First-principles data

| crystal | functional | remark | log10 k_f(200 °C) in s⁻¹ | log10 k_f(300 °C) in s⁻¹ | log10 k_f(400 °C) in s⁻¹ | log10(k_rev/s⁻¹) at 300 °C, per site at unit coverages | log10 of the reactive sticking probability at 300 °C |
|---|---|---|---|---|---|---|---|
| the reaction cyclo[C(CH3)(SiCl3)CHCHCHCH]* → cyclo[C(CH3)(SiCl2)CHCHCHCH]* + Cl* on Si-terminated PtSi(011) (axes b < a < c) | harmonic transition-state theory on optB88-vdW//rev-vdW-DF2 | the same calculation in rev-vdW-DF2 missed its lab check on barriers | 1.0 | 3.3 | 4.8 | -8.9 | -0.7 |